First-principles data

We ran r²SCAN on a Ga atom (bonded to 4 O at 1.83 to 1.89 Å) in non-crystalline InGaZnO4 formed by cooling at 3 kelvin per picosecond (sample 2, generated by quenching, no defect introduced) (remark: such values missed their lab check; a learned potential made the glass) and found that its gallium-71 quadrupolar coupling C_Q is -6.1 MHz and its EFG asymmetry parameter η is 0.55.